the gas-phase reaction Sc(NHMe)3 → Sc(NHMe)2 + NHMe | PBE0-D3(BJ) | Sc-L bond length in the reactant (L = leaving ligand, bound through N): 1.997 Å | total Wiberg-Mayer bond index to the leaving ligand: 0.92 | relaxed force constant of the breaking bond: 257 N/m | total Bader charge of the departing ligand in the reactant complex: -0.66 e | vertical electronic dissociation energy (unrelaxed fragments): 392 kJ mol⁻¹